{"compound": "CuAlC2O6", "space_group": "R-3", "system": "+1.5% (0001) biaxial strain", "method": "WC", "ΔE vs. the undeformed cell [meV per atom]": 3.674, "mean in-plane stress σ_∥ (positive = tensile) [GPa]": 4.303}
{"compound": "InGa2N3", "space_group": "R3", "system": "-1.2% (0001) biaxial strain", "method": "SevenNet-0 (machine-learned potential)", "ΔE vs. the undeformed cell [meV per atom]": 3.667, "mean in-plane stress σ_∥ (positive = tensile) [GPa]": -3.846}
{"compound": "Si8C7Ge", "space_group": "Pm", "system": "+2% biaxial strain in the (100) plane, other dimensions held", "method": "GGA-PBEsol", "remark": "doubtful", "ΔE vs. the undeformed cell [meV per atom]": 11.69}
{"compound": "orthorhombic SnS", "space_group": "Pnma", "system": "-2.4% (100) biaxial strain", "method": "DFT-LDA", "ΔE vs. the undeformed cell [meV per atom]": 9.007, "mean in-plane stress σ_∥ (positive = tensile) [GPa]": -2.748}